DFT results

* monoclinic Ba2GeO4 (P2_1/m): MACE-MPA-0 (machine-learned potential) volume per atom 19.0 Å³/atom
* Hf2TiNbN4 (I-4m2): PBEsol volume per atom 10.7 Å³/atom